{"formula": "α-cristobalite SiO2(101) with 4.9 single silanols per nm²", "case": "C atom (in C9H23HfN3; bonded to 3 H and N; C-N 1.45 Å; one of 2 alike) of the adsorbed product of the step O-Hf(NEtMe)3* + H → O-Hf(NEtMe)2(NMeCHMe)* + H2 (earlier: Hf(NEtMe)4 binds at O-H and loses NEtMe as HNEtMe), coverage 0.61 per nm²", "xc": "r²SCAN+rVV10", "remark": "the product may have lower forms", "min. C-H bond distance [Å]": 1.09, "length of the longest carbon–hydrogen bond [Å]": 1.10, "vertical offset Δz from the highest non-H atom of the pre-adsorption surface [Å]": 3.8}
{"formula": "gaseous tris(dimethylamido)indium (In(NMe2)3)", "case": "C atom (bonded to 3 H and N; one of 6 alike), isolated molecule", "xc": "r²SCAN+rVV10", "min. C-H bond distance [Å]": 1.09, "length of the longest carbon–hydrogen bond [Å]": 1.10, "bonded C–N distance [Å]": 1.45}
{"formula": "clean Cu(111) surface", "case": "C atom (bonded to 3 H and N; one of 4 alike) of intact adsorbed SiMe2(NMe2)2, coverage 1.14 per nm²", "xc": "r²SCAN+rVV10", "min. C-H bond distance [Å]": 1.09, "length of the longest carbon–hydrogen bond [Å]": 1.10, "bonded C–N distance [Å]": 1.48, "vertical offset Δz from the highest non-H atom of the pre-adsorption surface [Å]": 2.9}
{"formula": "bare alpha-Al₂O₃ (0001)", "case": "C atom (bonded to 3 H and Al, and to Al of the surface; one of 2 alike) of intact adsorbed AlMe2(OiPr), coverage 0.73 per nm²", "xc": "r²SCAN+rVV10", "remark": "at best metastable, as a reacted form is lower", "min. C-H bond distance [Å]": 1.09, "length of the longest carbon–hydrogen bond [Å]": 1.11, "bonded C–Al distance [Å]": 2.24, "bond length between adsorbate C and surface Al [Å]": 2.12, "vertical offset Δz from the highest non-H atom of the pre-adsorption surface [Å]": 2.3}